Simulation summary

rev-vdW-DF2 predicts that subsurface interstitial Cl under the Rh(111) surface (1.8 Cl atoms/nm², most stable site 2.15 to 4.3 Å deep) (remark: metastable, as a structure with a displaced host atom lies over 1 eV lower) has a Δz of Cl from the topmost clean-surface atoms (positive outward) of -3.12 Å, a Cl–Rh NN distance of 2.17 Å and a Cl Bader charge of -0.34 e.